C (Fd-3m), Pd on C's site / DFT-HSE06 / q_max (stable charge states) 2 e